Computed values

* columbite-type SnO2, Ca on the Sn site, 1 in 8: AM05 (remark: doubtful: it includes the strain energy of another functional's geometry) substitutional energy 1.9 eV
* high-pressure clinoenstatite (MgSiO3) [C2/c], Ge substituting for Si, 1 in 12: PET-OMat-S (machine-learned potential) substitutional energy 3.4 eV
* RhNiP [P4/nmm], Al substituting for Ni, 1 in 8: DFT-HSE06 substitutional energy 1.8 eV
* Cu2ZnSnSSe3 [P1], P on the S site, 1 in 4: r²SCAN+D3(BJ)-ATM substitutional energy 1.2 eV
* InGa2Al3Sb6 [Cm], Ge on the Ga site (site 2 of 2), 1 in 6: BLYP (remark: doubtful: it includes the strain energy of another functional's geometry) substitutional energy 0.7 eV
* TaZn2 [P6_3/mmc], In on the Zn site (6-fold site), 1 in 24: DFT-HSE06 substitutional energy 0.3 eV
* TaRuCoZn [F-43m], Pt on the Ru site, 1 in 8: DFT (LDA) (remark: doubtful: it includes the strain energy of another functional's geometry) substitutional energy -0.1 eV
* CaVB4 [P6/mmm], Nb on the vanadium site, 1 in 4: DFT-r2SCAN substitutional energy -0.2 eV